Calculated properties

wurtzite AlN [P63mc], W on Al's site, net spin 4 μB at charge -1 and 5 μB at charge -2 by DFT-HSE06 -> transition level above valence band (-1/-2) 5.19 eV, transition level below conduction band (-1/-2) 0.41 eV
α-aluminum oxide [R-3c], La incorporated on the Al sublattice (LaAl), total spin moment of 2 μB in the +2 charge state and 1 μB in the +1 charge state by HISS (remark: the carrier changes its orbital on the way; such barriers missed their lab check, and real ones can be far lower) -> Marcus capture barrier (hole capture at charge +1) 0.10 eV
ZrSiO4 (zirconium silicate) [I41/amd], diffusion of interstitial Cl, path: the lowest for long-range travel along one line, charge +1 by DFT-PBEsol (remark: a rival form or path lies close; not checked against measurements) -> migration volume (positive if pressure raises the barrier) 3.3 Å³, slope of the migration barrier with tensile biaxial strain in the (001) plane -112 meV/%, slope of the migration barrier with tensile strain under uniaxial stress along [100] (minimum over orientations) -168 meV/%, slope of the migration barrier with tensile strain under uniaxial stress along [100] (maximum over orientations) 62 meV/%
sinoite (disilicon dinitride oxide), Al–P defect pair (AlSi–PSi), -1 charge state, S = 1/2, symmetry close to C1 by DFT-HSE06 (remark: this charge is never the stable one) -> net spin on all the Al atoms 0.00 electrons, net spin on all the N atoms 0.30 electrons, net spin on all the O atoms 0.21 electrons, net spin on all the P atoms 0.44 electrons, net spin on all the Si atoms 0.05 electrons
Ru2Al3 [I4/mmm], Be diffusion via vacancies, Ru-site substitutional–vacancy pair, vacancy also on the Ru site by DFT-r2SCAN (remark: this method missed its lab check) -> activation energy of diffusion at a fixed vacancy concentration 2.87 eV
the reaction cyclo[C(CO)CHCHCHCH]* → cyclo[C(CO)CCHCHCH]* + H* on Pt(111) by rev-vdW-DF2 -> C-H distance in the transition state (breaking bond) 1.57 Å, magnitude of the transition state's imaginary frequency (rigid slab) 799 cm-1, net Bader charge on the adsorbate in the transition state -0.05 e, zero-point correction to the forward barrier -0.14 eV
rutile titanium dioxide [P42/mnm], Cr incorporated on the Ti sublattice (CrTi), charge +1, spin 1/2, about C1 symmetry, nucleus: Ti with 6 O at 1.92 to 2.00 Å, 2.96 Å from the atom with the most spin by r2SCAN on HSE06 geometries (remark: hardly checked against measurements for such a metal; in a test radical the isotropic part was over 25% off the all-electron value) -> isotropic ⁴⁷Ti hyperfine coupling a -8.51 MHz, axial ⁴⁷Ti hyperfine coupling b (A∥ = a + 2b) -0.58 MHz
low-density a-InGaZnO4 (ρ = 5.24 g/cm³), Zn atom (bonded to 4 O; 2.52 Å from the defect) at interstitial H (charge +1; as a hydroxyl; nearest metals Zn at 2.5 Å, In at 2.7 Å, Zn at 3.0 Å, Zn at 3.1 Å and Ga at 3.4 Å) by DFT-r2SCAN (remark: such values missed their lab check; a learned potential made the glass; includes a lasting rearrangement of the glass) -> quadrupole coupling C_Q of ⁶⁷Zn 19.2 MHz, field-gradient asymmetry η 0.82
amorphous In-Ga-O with In:Ga = 1:1, Ga atom (with a share of the trapped electrons; neighbours O at 1.87, 1.89 and 1.89 Å; nearest metal Ga at 2.40 Å; 3.89 Å from the defect) at interstitial H (charge -1; as a hydroxyl; nearest metals Ga at 2.6 Å, In at 2.6 Å, In at 2.6 Å, Ga at 3.1 Å and In at 3.2 Å) by r2SCAN ΔSCF (remark: not checked against measurements; a learned potential made the glass; it may ionize in a larger cell; metals trap two of the electrons, and in HSE06 such forms are almost never as stable as charge +1; includes a lasting rearrangement of the glass; without the cell's charged background, about 0.2 eV higher per unit of positive charge) -> core-level Ga 2p binding-energy shift (relative to its element's mean in the defect-free film) -0.97 eV
NaCl-type AlN with 16.7% Li and 16.7% P substitution on the cation sublattice, zero pressure, one Al32Li8P8N48 SQS by DFT (LDA) (remark: the same calculation in r2SCAN+rVV10 missed its lab check) -> energy relative to the wurtzite phase 89.7 meV per formula unit
amorphous In-Ga-O with In:Ga = 1:5, O atom (bonded to 2 In and 1 Ga at 1.82 to 2.20 Å), defect-free, melt-quenched sample 7 by DFT-r2SCAN (remark: such values missed their lab check; a learned potential made the glass) -> quadrupole coupling C_Q of ¹⁷O -3.37 MHz, field-gradient asymmetry η 0.35
Ti (titanium) [P63/mmc], freestanding (0001) thin film (t = 5.1 nm), 22-layer slab by PBEsol on rescaled r2SCAN geometries (remark: functionals differ widely on its moments) -> density of states at the Fermi level 1.06 states/(eV atom)
3.3 H atoms nm⁻² on initially bare Si0.5Ge0.5(100) with p(2×2) buckled dimers, 1.23 nm² slab cell by HSE06//r2SCAN+rVV10 (remark: one random arrangement of the alloy; r2SCAN+rVV10 missed its lab check on level shifts) -> highest occupied level of the slab's upper half (relative to vacuum) -5.30 eV, lowest unoccupied level of the slab's upper half (relative to vacuum) -4.19 eV
Rh (rhodium metal) [Fm-3m], (111) cleavage through a layer of substitutional Au on Rh sites, 4.0 Au atoms/nm² (1 per 4 primitive surface cells), charge-neutral supercell, cleaved between atomic layers 2.19 Å apart, Au on the relaxed cleavage surface by DFT-r2SCAN (remark: r2SCAN probably overstates the clean faces' magnetism) -> work function (of the face with Au) 5.23 eV
Ir [Fm-3m], (7 7 -1) surface, unreconstructed, vicinal to (110) by DFT-PBEsol (remark: not checked against measurements) -> surface energy 3.27 J/m²
rutile germania, As–vacancy defect pair (AsGe–VO), charge 0, spin 1/2, about Cs symmetry, nucleus: O with 2 Ge at 1.82 to 1.86 Å and 1 As at 1.99 Å, 4.59 Å from the atom with the most spin by r2SCAN on HSE06 geometries (remark: this charge is never the stable one) -> quadrupole coupling eQVzz/h of ¹⁷O 7.14 MHz, net spin on the atom (in its Voronoi cell) 0.043 electrons